Calculated properties

Formula	System	Method	Remark	Result
amorphous InGaZnO4 (cooled at 3 K/ps)	In atom (neighbours O at 2.04, 2.08, 2.10 and 2.12 Å; nearest metal Zn at 3.16 Å; 3.95 Å from the defect) at an O vacancy (charge +2; the missing O was bonded to 3 Ga; nearest metals Ga at 1.6 Å, Ga at 2.1 Å, Ga at 2.7 Å, Ga at 2.7 Å and In at 3.2 Å)	HSE06 on r2SCAN geometries	such values missed their lab check, which had only other elements; a learned potential made the glass; includes a lasting rearrangement of the glass	C_Q(¹¹⁵In) -230 MHz; asymmetry parameter η of the electric field gradient tensor 0.38
amorphous mixed oxide of indium, gallium and zinc in the atomic proportions 1:2:1	In atom (bonded to 6 O; 2.61 Å from the defect) at interstitial H (charge +1; as a hydroxyl; nearest metals Ga at 2.3 Å, In at 2.6 Å, Ga at 2.8 Å, Ga at 2.8 Å and Ga at 2.9 Å)	HSE06 on r2SCAN geometries	such values missed their lab check, which had only other elements; a learned potential made the glass	C_Q(¹¹⁵In) 186 MHz
non-crystalline In-Zn oxide of metal composition In:Zn = 5:1	In atom (bonded to 6 O; 3.20 Å from the defect) at an O vacancy (charge +2; the missing O was bonded to 3 In; nearest metals In at 2.3 Å, In at 2.4 Å, In at 2.4 Å, In at 3.2 Å and In at 3.5 Å)	LAK on r2SCAN geometries	such values missed their lab check, which had only other elements; a learned potential made the glass	C_Q(¹¹⁵In) -107 MHz
amorphous mixed oxide of indium, gallium and zinc in the atomic proportions 3:2:1	In atom (bonded to 5 O at 2.04 to 2.27 Å), quenched, defect-free, sample ID 7	r²SCAN	such values missed their lab check, which had only other elements; a learned potential made the glass	C_Q(¹¹⁵In) -250 MHz; asymmetry parameter η of the electric field gradient tensor 0.47
non-crystalline In2O3	In atom (bonded to 6 O; 2.88 Å from the defect) at interstitial H (charge -1; as a hydroxyl; nearest metals In at 2.6 Å, In at 2.7 Å, In at 2.7 Å, In at 2.8 Å and In at 2.9 Å)	LAK on r2SCAN geometries	such values missed their lab check, which had only other elements; a learned potential made the glass; it may ionize in a larger cell; metals trap two of the electrons, and in HSE06 such forms are almost never as stable as charge +1; includes a lasting rearrangement of the glass	C_Q(¹¹⁵In) -179 MHz
non-crystalline In-Ga oxide of metal composition In:Ga = 1:1	In atom (bonded to 5 O; to 6 O without the defect; 1.93 Å from the defect) at an O vacancy with one H 2.6 Å away (charge -1; as H on metal; the missing O was bonded to 2 In and 1 Ga; the metals nearest to the vacant site are Ga at 1.6 Å, In at 1.9 Å, In at 2.0 Å, Ga at 3.6 Å and In at 3.7 Å)	HSE06 on r2SCAN geometries	such values missed their lab check, which had only other elements; a learned potential made the glass; metals trap two of the electrons, and in HSE06 such forms are almost never as stable as charge +1	C_Q(¹¹⁵In) -117 MHz
amorphous mixed oxide of indium, gallium and zinc in the atomic proportions 3:1:1	In atom (bonded to 4 O; 3.36 Å from the defect) at an O vacancy holding one H (charge +1; as H on metal; the missing O was bonded to 2 In and 2 Zn; nearest metals Zn at 1.7 Å, Zn at 1.8 Å, In at 2.5 Å, In at 2.7 Å and Zn at 3.6 Å)	LAK on r2SCAN geometries	such values missed their lab check, which had only other elements; a learned potential made the glass	C_Q(¹¹⁵In) -135 MHz
amorphous mixed oxide of indium, gallium and zinc in the atomic proportions 2:1:2	In atom (with a share of the trapped electrons; neighbours O at 2.18 and 2.19 Å; nearest metal Zn at 3.06 Å; 3.56 Å from the defect) at interstitial H (charge -1; as a hydroxyl; nearest metals Zn at 2.4 Å, In at 2.5 Å, Zn at 2.6 Å, Zn at 3.0 Å and In at 3.0 Å)	LAK on r2SCAN geometries	such values missed their lab check, which had only other elements; a learned potential made the glass; it may ionize in a larger cell; metals trap two of the electrons, and in HSE06 such forms are almost never as stable as charge +1; includes a lasting rearrangement of the glass	C_Q(¹¹⁵In) 350 MHz; asymmetry parameter η of the electric field gradient tensor 0.50
amorphous In-Ga oxide (In:Ga = 1:2)	In atom (bonded to 5 O; 2.87 Å from the defect) at interstitial H (charge +1; as a hydroxyl; nearest metals Ga at 2.5 Å, In at 2.9 Å, In at 2.9 Å, Ga at 3.0 Å and Ga at 3.2 Å)	r²SCAN	such values missed their lab check, which had only other elements; a learned potential made the glass; the structure isn't a minimum in HSE06	C_Q(¹¹⁵In) -219 MHz; asymmetry parameter η of the electric field gradient tensor 0.76
amorphous In-Zn oxide (In:Zn = 2:1)	In atom (bonded to 6 O; 3.72 Å from the defect) at an O vacancy with one H 3.7 Å away (charge -1; as H on metal; the missing O was bonded to 1 In and 2 Zn; the metals nearest to the vacant site are Zn at 1.7 Å, In at 1.8 Å, Zn at 1.8 Å, Zn at 3.0 Å and In at 3.4 Å)	r²SCAN	such values missed their lab check, which had only other elements; a learned potential made the glass; it may ionize in a larger cell; metals trap two of the electrons, and in HSE06 such forms are almost never as stable as charge +1	C_Q(¹¹⁵In) 188 MHz; asymmetry parameter η of the electric field gradient tensor 0.43
amorphous In-Ga-Zn oxide (In:Ga:Zn = 1:1:2)	In atom (bonded to 6 O; 2.34 Å from the defect) at an O vacancy (charge +2; the missing O was bonded to 2 In and 2 Zn; nearest metals Zn at 1.8 Å, In at 2.3 Å, In at 2.3 Å, Zn at 2.8 Å and Ga at 3.3 Å)	HSE06 on r2SCAN geometries	such values missed their lab check, which had only other elements; a learned potential made the glass	C_Q(¹¹⁵In) -260 MHz
non-crystalline In-Ga oxide of metal composition In:Ga = 3:1	In atom (neighbours O at 2.08, 2.09, 2.13, 2.21, 2.21 and 2.64 Å; nearest metal Ga at 3.25 Å; 2.59 Å from the defect) at interstitial H (charge +1; as a hydroxyl; nearest metals Ga at 2.2 Å, In at 2.6 Å, In at 2.6 Å, In at 2.7 Å and In at 2.7 Å)	HSE06 on r2SCAN geometries	such values missed their lab check, which had only other elements; a learned potential made the glass	C_Q(¹¹⁵In) -143 MHz; asymmetry parameter η of the electric field gradient tensor 0.54
amorphous mixed oxide of indium, gallium and zinc in the atomic proportions 1:4:1	In atom (bonded to 5 O at 2.08 to 2.27 Å), quenched, defect-free, sample ID 5	HSE06 on r2SCAN geometries	such values missed their lab check, which had only other elements; a learned potential made the glass; the sign means little, as η is near 1	C_Q(¹¹⁵In) -172 MHz
amorphous mixed oxide of indium, gallium and zinc in the atomic proportions 5:1:6	In atom (bonded to 5 O; to 6 O without the defect; 3.50 Å from the defect) at interstitial H (charge -1; as H on metal; nearest metals In at 1.8 Å, In at 1.9 Å, In at 2.8 Å, Ga at 3.1 Å and In at 3.5 Å)	r²SCAN	such values missed their lab check, which had only other elements; a learned potential made the glass; usually not the lowest form at this charge; includes a lasting rearrangement of the glass	C_Q(¹¹⁵In) 195 MHz; asymmetry parameter η of the electric field gradient tensor 0.51
amorphous mixed oxide of indium, gallium and zinc in the atomic proportions 10:1:1	In atom (bonded to 5 O; to 6 O without the defect; 2.48 Å from the defect) at an O vacancy (charge +2; the missing O was bonded to 4 In; nearest metals In at 2.3 Å, In at 2.5 Å, In at 2.5 Å, In at 3.1 Å and In at 3.6 Å)	LAK on r2SCAN geometries	such values missed their lab check, which had only other elements; a learned potential made the glass	C_Q(¹¹⁵In) 361 MHz
amorphous mixed oxide of indium, gallium and zinc in the atomic proportions 2:3:1	In atom (neighbours O at 2.00, 2.04, 2.08 and 2.12 Å; nearest metal Zn at 2.93 Å; 2.39 Å from the defect) at an O vacancy (charge +2; the missing O was bonded to 3 In and 1 Ga; nearest metals In at 2.4 Å, In at 2.4 Å, In at 2.5 Å, Ga at 2.6 Å and Ga at 2.6 Å)	LAK on r2SCAN geometries	such values missed their lab check, which had only other elements; a learned potential made the glass; includes a lasting rearrangement of the glass	C_Q(¹¹⁵In) 193 MHz; asymmetry parameter η of the electric field gradient tensor 0.56
amorphous In-Ga oxide (In:Ga = 2:1)	In atom (with a share of the trapped electrons; neighbours O at 2.16, 2.18, 2.25, 2.39 and 2.46 Å; nearest metal In at 2.81 Å; 3.01 Å from the defect) at interstitial H (charge -1; as a hydroxyl; nearest metals Ga at 2.4 Å, In at 2.5 Å, In at 2.6 Å, In at 2.6 Å and In at 2.9 Å)	LAK on r2SCAN geometries	such values missed their lab check, which had only other elements; a learned potential made the glass; it may ionize in a larger cell; metals trap two of the electrons, and in HSE06 such forms are almost never as stable as charge +1	C_Q(¹¹⁵In) -223 MHz; asymmetry parameter η of the electric field gradient tensor 0.68
amorphous In-Zn oxide (In:Zn = 1:3)	In atom (bonded to 5 O; 2.40 Å from the defect) at an O vacancy (charge +2; the missing O was bonded to 3 In and 1 Zn; nearest metals In at 2.0 Å, Zn at 2.3 Å, In at 2.4 Å, In at 2.7 Å and In at 3.5 Å)	r²SCAN	such values missed their lab check, which had only other elements; a learned potential made the glass; includes a lasting rearrangement of the glass	C_Q(¹¹⁵In) 258 MHz; asymmetry parameter η of the electric field gradient tensor 0.54
amorphous mixed oxide of indium, gallium and zinc in the atomic proportions 4:1:1	In atom (bonded to 6 O at 2.14 to 2.48 Å), quenched, defect-free, sample ID 7	r²SCAN	such values missed their lab check, which had only other elements; a learned potential made the glass	C_Q(¹¹⁵In) 181 MHz; asymmetry parameter η of the electric field gradient tensor 0.72
amorphous In-Zn oxide (In:Zn = 1:1)	In atom (bonded to 5 O; 3.28 Å from the defect) at an O vacancy (charge +2; the missing O was bonded to 2 In and 2 Zn; nearest metals Zn at 2.1 Å, Zn at 2.2 Å, In at 2.3 Å, In at 2.8 Å and In at 3.3 Å)	LAK on r2SCAN geometries	such values missed their lab check, which had only other elements; a learned potential made the glass	C_Q(¹¹⁵In) 305 MHz
non-crystalline In-Ga oxide of metal composition In:Ga = 1:5	In atom (bonded to 6 O; 3.90 Å from the defect) at an O vacancy (charge 0; the missing O was bonded to 3 Ga; nearest metals Ga at 1.9 Å, Ga at 2.2 Å, Ga at 2.4 Å, Ga at 2.6 Å and Ga at 3.9 Å)	r²SCAN	such values missed their lab check, which had only other elements; a learned potential made the glass; the sign means little, as η is near 1	C_Q(¹¹⁵In) 150 MHz; asymmetry parameter η of the electric field gradient tensor 0.95
amorphous mixed oxide of indium, gallium and zinc in the atomic proportions 2:1:1	In atom (bonded to 6 O; 3.18 Å from the defect) at an O vacancy with one H 2.6 Å away (charge -1; as H on metal; the missing O was bonded to 1 In, 1 Ga and 2 Zn; the metals nearest to the vacant site are Ga at 1.6 Å, In at 1.7 Å, Zn at 2.2 Å, Zn at 2.3 Å and Zn at 3.6 Å)	LAK on r2SCAN geometries	such values missed their lab check, which had only other elements; a learned potential made the glass; metals trap two of the electrons, and in HSE06 such forms are almost never as stable as charge +1	C_Q(¹¹⁵In) -218 MHz
non-crystalline In-Zn oxide of metal composition In:Zn = 1:2	In atom (bonded to 6 O; 2.83 Å from the defect) at interstitial H (charge -1; as a hydroxyl; nearest metals Zn at 2.3 Å, Zn at 2.5 Å, In at 2.6 Å, In at 2.6 Å and In at 2.8 Å)	LAK on r2SCAN geometries	such values missed their lab check, which had only other elements; a learned potential made the glass; it may ionize in a larger cell; metals trap two of the electrons, and in HSE06 such forms are almost never as stable as charge +1; includes a lasting rearrangement of the glass	C_Q(¹¹⁵In) -190 MHz
amorphous In-Ga-Zn oxide (In:Ga:Zn = 3:1:2)	In atom (bonded to 6 O; 2.79 Å from the defect) at interstitial H (charge -1; as a hydroxyl; nearest metals Ga at 2.3 Å, In at 2.6 Å, In at 2.8 Å, In at 2.8 Å and Ga at 3.0 Å)	HSE06 on r2SCAN geometries	such values missed their lab check, which had only other elements; a learned potential made the glass; it may ionize in a larger cell; metals trap two of the electrons, and in HSE06 such forms are almost never as stable as charge +1	C_Q(¹¹⁵In) -103 MHz